Calculated properties

Q: What does RPBE//r²SCAN+rVV10 give for the reaction O-H* + O-Ti(C5H5)(NMe2)2* → (O)2Ti(C5H5)(NMe2)* + HNMe2 (later ligand exchange; following O-H* + TiCp(NMe2)3 → O-Ti(C5H5)(NMe2)2* + HNMe2; the grafted Ti is bonded to one O of the surface) on amorphous SiO2 with a surface OH density of 4.1 nm⁻² (simulation cell of area 1.45 nm²) (remark: r2SCAN+rVV10 missed its lab check on barriers; one patch of a glass that a learned potential made)?
A: The activation energy is 0.42 eV, the reverse energy barrier from the product state before desorption is 0.58 eV and the largest energy rise from any state to any later state along the reaction coordinate, including product desorption is 0.42 eV.

Q: What does r²SCAN ΔSCF on r²SCAN+rVV10 geometries give for an O atom (bonded to C; one of 5 alike) of intact adsorbed W(CO)6 on fluorinated monoclinic HfO2(-111), with 18.3 F per nm² (coverage 0.76 per nm²) (remark: its lab check passed, but had no case like this; the surface is metastable, as it has a lower form; a bond of the surface opens)?
A: The O 1s core ionization energy (relative to the vacuum level of the surface with no adsorbate, calibrated using one experimental peak) is 539.61 eV, the oxygen 1s core-electron binding energy shift (ΔCEBE) from the same level in the substrate is 1.78 eV, the O 1s XPS shift due to initial-state effects, measured from the substrate's own peak is 1.07 eV and the final-state contribution to the O 1s core-level shift relative to the substrate peak is 0.71 eV.